Computed values

Crystal, Space group, Case, Method, Result
β-NbNO, -, under biaxial strain of +1.5% in the (010) plane, OFR2, energy relative to the unstrained structure 6.317 meV per atom; mean in-plane stress (negative in compression) 6.549 GPa
chalcopyrite ZnSnAs₂, -, under uniaxial strain of -0.8% in the [001] direction, PET-OMat-S+D3(BJ) (machine-learned potential), energy relative to the unstrained structure 0.232 meV per atom; uniaxial normal stress (compression negative) -0.378 GPa
Ta₂Co₃Cu, R-3m, under +4.5% shear between [0001] and [1-100], CHGNet 0.3.0 (machine-learned potential), energy relative to the unstrained structure 3.519 meV per atom; shear stress σs 2.052 GPa
InAlP2, R3m, +2% biaxial strain in the (11-20) plane, DFT (LDA), energy relative to the unstrained structure 8.679 meV per atom; mean in-plane stress (negative in compression) 3.057 GPa
Sr₂ZnO₂Br₂, C2/m, under biaxial strain of -1% in the (100) plane, DFT-PBEsol, energy relative to the unstrained structure 0.917 meV per atom; mean in-plane stress (negative in compression) -0.703 GPa
Cu3Au-type Pd₃Sn, -, under biaxial strain of +3% in the (110) plane, DFT-r2SCAN, energy relative to the unstrained structure 22.16 meV per atom; mean in-plane stress (negative in compression) 7.237 GPa
D0a TiCu₃, -, under uniaxial strain of -1% in the [010] direction, PET-OMAD-S (machine-learned potential), energy relative to the unstrained structure 0.486 meV per atom; uniaxial normal stress (compression negative) -1.242 GPa
SrLaAsS, R3m, +3.6% shear strain between [11-20] and [0001], vdW-DF-cx, energy relative to the unstrained structure 5.430 meV per atom; shear stress σs 1.685 GPa
rhombohedral perovskite LaAlO₃, -, under uniaxial strain of +2% in the [11-20] direction, DFT-PBEsol, energy relative to the unstrained structure 3.297 meV per atom; uniaxial normal stress (compression negative) 5.639 GPa
TiS, P6₃/mmc, under +1.5% shear between [11-20] and [1-100], PET-OMat-S (machine-learned potential), energy relative to the unstrained structure 0.793 meV per atom; shear stress σs 1.159 GPa
InGa₂Te₂Se, Cm, under biaxial strain of -3% in the (001) plane, r²SCAN+rVV10, energy relative to the unstrained structure 8.860 meV per atom; mean in-plane stress (negative in compression) -1.413 GPa
SrZnO₂, R-3m, under biaxial strain of +1% in the (10-10) plane, vdW-DF, energy relative to the unstrained structure 1.549 meV per atom; mean in-plane stress (negative in compression) 1.300 GPa
orthorhombic LaYO₃, -, under biaxial strain of +1.2% in the (001) plane, DFT-r2SCAN, energy relative to the unstrained structure 3.114 meV per atom; mean in-plane stress (negative in compression) 2.689 GPa
beta-Ga₂Se₃, Cc, under biaxial strain of -0.8% in the (001) plane, r²SCAN+rVV10, energy relative to the unstrained structure 0.916 meV per atom; mean in-plane stress (negative in compression) -0.761 GPa
monoclinic CoAs₂, -, "ε = +1% along [010], all other strain components zero", DFT-PBEsol, energy relative to the unstrained structure 1.625 meV per atom; uniaxial normal stress (compression negative) 3.426 GPa
MgS₂, Pa-3, under biaxial strain of -1% in the (001) plane, PET-OMAD-S (machine-learned potential), energy relative to the unstrained structure 1.514 meV per atom; mean in-plane stress (negative in compression) -1.338 GPa